Computed values

Cu6Al5 (space group Cmmm), (132) surface
functional: r2SCAN
work function: 4.7 eV

CoCu (space group R-3m), (01-12) surface
functional: r2SCAN
work function: 4.8 eV

AuSb (space group Fm$\bar{3}$m), (3 1 1) surface plane
functional: r2SCAN+rVV10
work function: 4.7 eV

Au$_{4}$Pd$_{3}$La$_{2}$ (space group Cmcm), (1 1 0) surface plane
functional: r2SCAN
work function: 3.7 eV

BaPt3Au2 (space group P6/mmm), (11-21) surface
functional: r2SCAN
work function: 4.3 eV

WTaSi$_{4}$ (space group P4/mmm), (2 1 1) surface plane
functional: r2SCAN
work function: 4.6 eV

Ho3AlN (space group Pm-3m), (210) surface
functional: r2SCAN
work function: 3.2 eV

ZnCu$_{2}$Y$_{2}$ (space group Immm), (0 1 3) surface plane
functional: PBEsol
work function: 3.4 eV

scheelite-type europium(II) molybdate, (2 1 3) surface plane
functional: r2SCAN+U+rVV10
work function: 4.5 eV

Mo5C2 (space group C2/c), (31-1) surface
functional: PBEsol
work function: 3.9 eV

orthorhombic dichromium boride, (0 1 1) surface plane
functional: r2SCAN
work function: 4.0 eV
experimental value: Cr2B (Fddd): work function = 2.46 eV (extrapolated to 0 K from linear high-temperature dependence)

OsRe (space group Pmma), (3 1 1) surface plane
functional: r2SCAN
work function: 4.6 eV

CdPt$_{5}$Si (space group P4/mmm), (1 1 1) surface plane
functional: r2SCAN
work function: 5.0 eV

Nb$_{4}$SiC$_{2}$ (space group Cmcm), (0 2 3) surface plane
functional: r2SCAN
work function: 3.8 eV

Fe$_{9}$Sc$_{2}$Th (space group R$\bar{3}$m), (11$\bar{2}$6) surface plane
functional: r2SCAN
work function: 3.7 eV

Sc3PN (space group Pnma), (001) surface
functional: r2SCAN
work function: 3.2 eV

Pd$_{3}$LaSe$_{4}$ (space group Pm$\bar{3}$n), (2 1 1) surface plane
functional: r2SCAN
work function: 4.9 eV

LaBaTe$_{4}$ (space group Pmma), (1 0 0) surface plane
functional: r2SCAN
work function: 4.3 eV

OsV$_{3}$Ta$_{2}$ (space group P6$_{3}$/mmc), (10$\bar{1}$2) surface plane
functional: r2SCAN
work function: 4.0 eV

Ru$_{3}$ThSi$_{2}$ (space group P6/mmm), (11$\bar{2}$1) surface plane
functional: r2SCAN+rVV10
work function: 4.5 eV

Sc$_{4}$SbS$_{3}$ (space group P6$_{3}$/mmc), (10$\bar{1}$6) surface plane
functional: r2SCAN+rVV10
work function: 3.6 eV

Ni$_{2}$Lu$_{7}$Te$_{2}$ (space group Imm2), (0 1 0) surface plane, no spin
functional: PBEsol
work function: 3.8 eV

Zr$_{3}$AsTe$_{3}$ (space group P6$_{3}$/m), (11$\bar{2}$0) surface plane
functional: r2SCAN
work function: 4.3 eV

Ga$_{8}$CoSc$_{2}$ (space group P4/mmm), (1 1 3) surface plane, no spin
functional: r2SCAN
work function: 4.4 eV